Within r2SCAN, a neutral interstitial B atom (B_i) in Hf3Ge2 [P4/mbm, No. 127] (30-atom supercell, Hf-rich conditions) (remark: doubtful: it includes the strain energy of another functional's geometry) is found to have a formation energy of -0.17 eV.

Within PBEsol, the neutral Sc self-interstitial (Sc_i) in Sc4O3S3 [R32, No. 155] (30-atom host supercell, chemical potentials taken from the elemental phases) (remark: doubtful: the cell isn't fully relaxed) is found to have a formation energy of -0.67 eV.

Within PBEsol, a neutral Ge interstitial in GeSi3 [R3] (24-atom cell, Si-rich) is found to have a formation energy of 2.57 eV.

A neutral Pd monovacancy (VPd) in delta-Pd2Al3 (30-atom supercell, Al-rich conditions) was studied in TPSS (remark: doubtful: it includes the strain energy of another functional's geometry), where its formation energy equals 0.89 eV.

Within r2SCAN, a neutral Si monovacancy (VSi) (site 2 of 8) in TiPt7Si8 [Pm, No. 6] (32-atom host supercell, chemical potentials taken from the elemental phases) is found to have a formation energy of 0.92 eV.

Within PBEsol, a neutral interstitial N atom (N_i) in L1₁-ordered PtCu (32-atom supercell, Cu-rich conditions) (remark: doubtful: it includes the strain energy of another functional's geometry) is found to have a formation energy of 2.26 eV.

Within optB88-vdW, a neutral Ag vacancy (next to 4 Ag and 8 Au) in Ag3Au5 [I4/mmm] (32-atom cell, Au-rich) (remark: doubtful: it includes the strain energy of another functional's geometry) is found to have a formation energy of 0.68 eV.

Within PET-MAD-S 1.6 (machine-learned potential), a neutral Ge monovacancy (VGe) in ordered Ba0.5Sr0.5GeO3 [P4/mmm, No. 123] (40-atom host supercell, chemical potentials taken from the elemental phases) is found to have a formation energy of 8.90 eV.

A neutral F interstitial in wurtzite CdSe [P63mc] (36-atom cell, Cd-rich) was studied in PBE+D3(BJ) (remark: doubtful: it includes the strain energy of another functional's geometry), where its formation energy equals -1.54 eV.

Within PBEsol, a neutral Rh vacancy in YRh2 [Fd-3m] (24-atom cell, Y-rich) is found to have a formation energy of 1.38 eV.

A neutral Sb antisite on the Pd site (SbPd) in sudburyite (PdSb) (32-atom supercell, Sb-rich conditions) was studied in PET-OMat-S (machine-learned potential), where its formation energy equals 1.01 eV.

A neutral Co monovacancy (VCo) (next to 2 Co, 2 Pt and 6 Si) in Co2PtPdSi4 [Pm, No. 6] (32-atom host supercell, chemical potentials taken from the elemental phases) was studied in PBEsol, where its formation energy equals 2.18 eV.

Within revTPSS, a neutral Sc monovacancy (VSc) (site 1 of 2) in Sc2InAl3N6 [Amm2, No. 38] (24-atom host supercell, chemical potentials taken from the elemental phases) (remark: doubtful: it includes the strain energy of another functional's geometry) is found to have a formation energy of 8.86 eV.

A neutral Te interstitial in α-MnTe [P63/mmc] (36-atom cell, Mn-rich) was studied in PBEsol (remark: doubtful: it includes the strain energy of another functional's geometry), where its formation energy equals 2.63 eV.

A neutral Lu antisite on the Au site (LuAu) in LuAu2In [Fm-3m, No. 225] (32-atom host supercell, chemical potentials taken from the elemental phases) was studied in MACE-MPA-0 (machine-learned potential), where its formation energy equals 1.10 eV.

Within LAK, a neutral interstitial H atom (H_i) in ordered Ge0.75Si0.25 [P-6m2, No. 187] (32-atom supercell, Si-rich conditions) (remark: doubtful: it includes the strain energy of another functional's geometry) is found to have a formation energy of 1.98 eV.